{"formula": "InGaZnO4 in a low-density amorphous state at 5.53 g/cm³", "case": "O atom (bonded to 2 In and 2 Zn at 1.97 to 2.18 Å), defect-free, quenched sample 2", "xc": "HSE06 on r2SCAN geometries", "remark": "such values missed their lab check; a learned potential made the glass; the sign means little, as η is near 1", "¹⁷O quadrupolar coupling constant C_Q [MHz]": -2.89}